{"compound": "amorphous InGaZnO4 of low density (4.75 g/cm³)", "system": "O atom (of a hydroxyl; neighbours Ga at 1.82 Å (which has 4 O), In at 2.24 Å (6 O); H at 1.006 Å; 1.01 Å from the defect) at interstitial H (charge -1; as a hydroxyl; nearest metals Ga at 2.4 Å, In at 2.5 Å, In at 2.6 Å, In at 2.8 Å and Ga at 3.0 Å)", "method": "HSE06 ΔSCF on r²SCAN geometries", "remark": "a learned potential made the glass; it may ionize in a larger cell; metals trap two of the electrons, and in HSE06 such forms are almost never as stable as charge +1; without the cell's charged background, about 0.2 eV higher per unit of positive charge", "core-level O 1s binding-energy shift (relative to its element's mean in the defect-free film) [eV]": 0.78}
{"compound": "Ti adatom on the mixed Si/Ti-terminated TiSi(110) surface (FeB structure)", "system": "ideal cut", "method": "PBEsol", "remark": "not checked against measurements; uses lower magnetic states in which it wasn't relaxed; another, rearranged cut of this plane is lower; this ideal face wouldn't be stable in equilibrium", "effective formation energy (against the bulk, stoichiometric crystal at 300 °C) [eV]": 0.90}
{"compound": "aqueous oxidation of the Si-Si bond of Si(BH3⁻)(SiH3)(OH)-SiH3 (a cluster model of silicon with boron) by HO2⁻", "system": "3 further explicit waters, etchant at 1 mol/L, multistep oxidation", "method": "PBE0-D3(BJ)/SMD//B3LYP-D4", "remark": "this method missed its lab check; continuum solvation is poor at so high a charge", "Gibbs energy barrier at 25 °C (largest rise from the reactants or any minimum reached first) [kJ/mol]": 54.0, "log10 of the Eyring rate per bond in s⁻¹ (25 °C, 1 mol/L of etchant)": 3.3}
{"compound": "BHOC(CH3)(CHC(CH3)(O))* → acac* + BH* on Co(0001)", "system": "acac: acetylacetonate", "method": "r²SCAN+rVV10//rev-vdW-DF2", "remark": "not checked against measurements", "reaction energy (each species adsorbed separately) [eV]": 0.51}
{"compound": "W impurity at the Σ5 (210)[001] symmetric tilt grain boundary in face-centered cubic Ir", "system": "one solute atom per 0.83 nm²", "method": "PBEsol", "remark": "the same calculation in r2SCAN missed its lab check", "segregation energy from a substitutional site in bulk Ir (negative if bound) (most stable site) [eV]": -0.11}
{"compound": "N dopant at the O site of amorphous In-Zn-O with cation ratio In:Zn = 5:1", "system": "at an O site originally bonded to Zn at 1.97 Å, Zn at 2.01 Å, In at 2.16 Å, In at 2.18 Å, Fermi level at the conduction band minimum, against ½N2 and ½O2", "method": "HISS", "remark": "a learned potential made the glass; not checked against measurements, and a related check on crystals missed; a single hole may be bound too weakly; one site in one model", "formation energy (charge 0) [eV]": 5.10}
{"compound": "the third transition state in the aqueous cleavage of the Si-O bond of SiF3-OSi(OH)2F (a cluster model of SiO2) by acid hydrolysis with H3O⁺", "system": "3 further explicit waters, etchant at 1 mol/L, associative path; at this point: H transfer", "method": "B3LYP-D4/C-PCM", "Si-O distance (bond to the leaving group) [Å]": 1.832, "magnitude of the imaginary frequency [cm-1]": 455}
{"compound": "Lu-doped monoclinic ZrO2 (P21/c) with Lu on 6.25% of cation sites and charge-compensating vacancies on 1.56% of O sites", "system": "clamped to the polar phase's (001) plane at 0% biaxial strain, in its own lowest orientation, one quasi-random Zr30Lu2O63 cell", "method": "HSE06 on r²SCAN+rVV10 geometries", "remark": "not checked against measurements", "computed band gap (counting any defect levels) [eV]": 5.08}
{"compound": "6-atom tantalum nucleus on the graphene surface", "system": "lowest form found, unreacted with the surface", "method": "PBEsol", "remark": "the same calculation in r2SCAN+rVV10 missed its lab check", "binding energy per atom against isolated adatoms (positive if bound) [eV]": 3.84, "energy to detach one atom as an isolated adatom [eV]": 4.74, "energy per atom relative to the bulk metal [eV]": 2.90, "binding energy per atom against free atoms (positive if bound) [eV]": 6.03, "energy to split into adsorbed clusters of 4 and 2 atoms [eV]": 6.23, "energy to split into adsorbed clusters of 3 and 3 atoms [eV]": 5.76}
{"compound": "HfO2/SiO2 (IL)/Si(110)", "system": "interstitial H (charge +1; 1.0 Å into the amorphous HfO2 from the SiO2/HfO2 interface nearest the channel's lower face; nearest its centre are H at 0.0 Å, O at 1.0 Å and O at 1.9 Å) in a stack", "method": "PBEsol on HSE06 geometries", "remark": "atoms' shifts narrowly missed their lab check; one small model of the interface", "initial-state O 1s binding-energy shift caused by the defect (one atom 2.8 Å from the defect's centre) [eV]": 0.37, "initial-state O 1s binding-energy shift caused by the defect (one atom 2.9 Å from the defect's centre) [eV]": 0.36, "initial-state Si 2p binding-energy shift caused by the defect (one atom 2.9 Å from the defect's centre) [eV]": 0.22, "initial-state Si 2p binding-energy shift caused by the defect (one atom 3.0 Å from the defect's centre) [eV]": 0.42, "initial-state O 1s binding-energy shift caused by the defect (one atom 3.0 Å from the defect's centre, the lower in value of 2 sorts there) [eV]": 0.28, "initial-state O 1s binding-energy shift caused by the defect (one atom 3.0 Å from the defect's centre, the higher in value of 2 sorts there) [eV]": 0.34}
{"compound": "OH-terminated a-WO3 (4.1 OH/nm²) as a model for tungsten native oxide", "system": "reaction O-H* + HfCp2Me2 → O-Hf(C5H5)Me2* + CpH (HfCp2Me2 = bis(cyclopentadienyl)dimethylhafnium), 1.46 nm² cell", "method": "HSE06-D3(BJ)//r²SCAN+rVV10", "remark": "r2SCAN+rVV10 missed its lab check on barriers; a higher saddle may lie on the way; an unconfirmed saddle; one patch of a glass that a learned potential made", "activation barrier (from the adsorbed state) [eV]": 1.03, "transition-state energy (relative to the separated reactants) [eV]": 0.17}
{"compound": "the aqueous oxidation of the Ge-Si bond of Ge(OH)3-SiH3 (a cluster model of SiGe) by peracetic acid", "system": "3 further explicit waters, etchant at 1 mol/L, multistep oxidation", "method": "ωB97M-V/SMD//B3LYP-D4", "remark": "this method missed its lab check; the change with temperature is unreliable; ωB97M-V's barriers for Ge and SiGe are far above those from measured etch rates", "Gibbs energy barrier at 80 °C (largest rise from the reactants or any minimum reached first) [kJ/mol]": 87.0, "log10 of the Eyring rate per bond in s⁻¹ (80 °C, 1 mol/L of etchant)": 0.0}
{"compound": "the gas-phase dissociation Al(acac)3⁻ → Al(acac)2 + acac⁻", "system": "acac: acetylacetonato", "method": "ωB97M-V//ωB97X-D3(BJ)", "remark": "not checked against measurements", "dissociation energy at 0 K [eV]": 1.89}
{"compound": "isolated neutral Be–Y atom pair", "system": "lowest electronic state found, head-on collision, by centre-of-mass energy", "method": "scalar-relativistic r²SCAN", "remark": "not checked against measurements", "distance of closest approach (at 1 eV) [Å]": 1.914, "distance of closest approach (at 3 eV) [Å]": 1.685, "distance of closest approach (at 10 eV) [Å]": 1.332, "distance of closest approach (at 30 eV) [Å]": 1.059, "distance of closest approach (at 100 eV) [Å]": 0.780, "distance of closest approach (at 300 eV) [Å]": 0.543}
{"compound": "dissociation of CH2I into CH2 and I in the gas phase", "method": "CCSD(T)//ωB97X-D3(BJ)", "remark": "not checked against measurements", "bond dissociation energy at 0 K [eV]": 2.74}
{"compound": "4H-SiC", "space_group": "P63mc", "system": "substitutional Fe on the Si site (Fe_Si), on the 2b site with 4 C neighbours at a mean 1.89 Å, with the pure elements as reservoirs", "method": "r²SCAN with HSE06 band edges", "remark": "not checked against measurements", "formation energy with Fermi level in mid gap [eV]": 3.62, "most stable charge with Fermi level in mid gap [e]": -1}
{"compound": "Ru(s)", "space_group": "P63/mmc", "system": "etch reaction Ru(s) + 2 Hacac(g) → Ru(acac)2(g) + H2(g)", "method": "rev-vdW-DF2//r²SCAN+rVV10", "remark": "only r2SCAN+rVV10 has a lab check's verdict", "overall reaction energy per atom removed [eV]": 2.58}
{"compound": "adsorbed Rh(CH2CHCH2)3 on Rh(111) with preadsorbed O at 5.1 atoms/nm²", "system": "1.57 nm² cell", "method": "r²SCAN+rVV10//rev-vdW-DF2", "remark": "the same calculation in rev-vdW-DF2 missed its lab check on clean surfaces; it may split as it lands; the slab's lower magnetic state isn't used", "change in adsorption energy from the clean surface (positive if weaker) [eV]": -0.06}
{"compound": "gas-phase dissociative ionization e⁻ + HfCl(OMe)3 → Hf(OMe)3⁺ + Cl + 2 e⁻", "method": "B2GP-PLYP-D3(BJ)//ωB97X-D3(BJ)", "remark": "not checked against measurements", "thermochemical threshold energy at 0 K [eV]": 11.34}
{"compound": "5-layer MoS2 with AbA BaB AcA BaB AbA stacking", "system": "sites lettered from the bottom, anions in capitals", "method": "rev-vdW-DF2", "remark": "not checked against measurements", "spacing between the facing atomic planes of layers 1 and 2 (from the bottom) [Å]": 3.042, "spacing between the facing atomic planes of layers 2 and 3 (from the bottom) [Å]": 3.016, "spacing between the facing atomic planes of layers 3 and 4 (from the bottom) [Å]": 3.016, "spacing between the facing atomic planes of layers 4 and 5 (from the bottom) [Å]": 3.042}
{"compound": "LaAlO3 crystallized in a perovskite lattice", "system": "(001) film at +1% biaxial strain, space group Imma, pseudocubic axes a ≤ b, single domain at 0 K and fixed strain", "method": "r²SCAN+rVV10 with PBEsol's Born charges and ε∞", "remark": "not checked against measurements", "lowest principal static permittivity": 24.9, "middle principal static permittivity": 26.7, "highest principal static permittivity": 30.6}
{"compound": "O vacancy with 2 N in place of 2 O beside it near the interface of amorphous HfO2 on amorphous InGaZn4O7", "system": "0.6 Å into the amorphous InGaZn4O7 from interface 1", "method": "HISS", "remark": "one site in one model; a metastable level in HSE06; a nearby site is lower; a lower state of another sort isn't counted; includes a wider rearrangement of the stack; an unsure charge correction; the same calculation in HSE06 missed its lab check", "transition level above valence band of amorphous InGaZn4O7 (+4/+3) [eV]": 1.92}
{"compound": "Si", "system": "Si–Sn defect pair (Si_i–Sn_Si), net spin 0 μB at charge +2 and 1 μB at charge +1", "method": "HSE06", "remark": "one charge is never the lowest (negative U); from an extrapolated curve; such barriers missed their lab check, and real ones can be far lower", "Marcus capture barrier (electron capture at charge +2) [eV]": 0.04, "Marcus capture barrier (hole capture at charge +1) [eV]": 0.29}
{"compound": "the gas-phase reaction CH3CH2OH + Si(NH2)4 → NH3 + Si(NH2)3(OCH2CH3)", "system": "second reactant: a molecular model of an amino group; surface modeled: silicon nitride", "method": "transition-state theory with Eckart tunneling on PBE0-D3(BJ)//ωB97X-D3(BJ)", "remark": "not checked against measurements", "log10 of the rate constant in cm³ molecule⁻¹ s⁻¹ (100 °C, high-pressure limit)": -22.8, "log10 of the rate constant in cm³ molecule⁻¹ s⁻¹ (200 °C, high-pressure limit)": -21.1, "log10 of the rate constant in cm³ molecule⁻¹ s⁻¹ (300 °C, high-pressure limit)": -20.0, "log10 of the rate constant in cm³ molecule⁻¹ s⁻¹ (400 °C, high-pressure limit)": -19.2}